amorphous InGaZnO4 of low density (5.24 g/cm³), O atom (bonded to 2 In and 2 Zn; 3.13 Å from the defect) at an O vacancy holding one H (charge +1; as H on metal; the missing O was bonded to 1 In, 1 Ga and 1 Zn; nearest metals Ga at 1.5 Å, Zn at 2.4 Å, In at 3.3 Å, Zn at 3.4 Å and Zn at 3.4 Å) by LAK on r2SCAN geometries (remark: such values missed their lab check; a learned potential made the glass) => C_Q(¹⁷O) 2.76 MHz